At the rVV10 level, trigonal VTe2 in P-3m1 (under +2.4% shear between [1-100] and [0001]) shows a total magnetic moment per atom of 0.39 μB/atom.